First-principles data

crystal	system	theory	remark	result
amorphous In-Ga oxide (In:Ga = 1:1)	O atom (bonded to 1 In and 2 Ga; 3.33 Å from the defect) at an O vacancy with one H 2.1 Å away (charge -1; as H on metal; the missing O was bonded to 3 Ga; the metals nearest to the vacant site are Ga at 1.7 Å, In at 1.7 Å, Ga at 2.7 Å, Ga at 3.3 Å and Ga at 3.4 Å)	r2SCAN	not checked against measurements; a learned potential made the glass; metals trap two of the electrons, and in HSE06 such forms are almost never as stable as charge +1; includes a lasting rearrangement of the glass; without the cell's charged background, about 0.2 eV higher per unit of positive charge; with the core hole its sign may differ	initial-state O 1s binding-energy shift (relative to its element's mean in the defect-free film) 0.39 eV; initial-state O 1s binding-energy shift (relative to the same atom without the defect) -0.26 eV
Ni(CH3CH(CH2)CH3)(tmeda)Cl adsorbed on Al-terminated Ni2Al3(10-11)	tmeda: tetramethylethylenediamine	RPBE//rev-vdW-DF2	the same calculation in rev-vdW-DF2 missed its lab check; some starts fell apart, so it may be short-lived	formation energy (against Ni(s), CH4(g), NH3(g), HCl(g) and H2(g)) 10.64 eV
amorphous oxide of In and Zn in the atomic ratio 2:1	O atom (neighbours Zn at 1.98 Å (which has 3 O), Zn at 2.09 Å (5 O), In at 2.20 Å (6 O), In at 2.23 Å (5 O); 2.45 Å from the defect) at an O vacancy (charge 0; the missing O was bonded to 3 In and 1 Zn; nearest metals In at 1.7 Å, Zn at 1.8 Å, In at 2.2 Å, In at 3.0 Å and In at 3.3 Å), spectrum broadened by 1 eV, photon energies calibrated using the experimental ZnO peak	r2SCAN with a full core hole	such values missed their lab check; a learned potential made the glass; it may ionize in a larger cell	onset of the O K-edge absorption (where the cross-section reaches 0.25 Mb) 530.91 eV; centroid of the O K-edge absorption (over 528 to 548 eV) 538.27 eV; peak energy of the O K-edge absorption (1st of 3 peaks) 532.9 eV; peak energy of the O K-edge absorption (2nd of 3 peaks) 534.6 eV; peak energy of the O K-edge absorption (3rd of 3 peaks) 537.8 eV
gas-phase dissociation CoCp(CO)(py) → Co(CO)(py) + Cp	py: pyridine	B2GP-PLYP-D3(BJ)//ωB97X-D3(BJ)	not checked against measurements; a ground state's spin is unsure; spin-contaminated; an electronic state is unsure	bond dissociation energy at 0 K 2.77 eV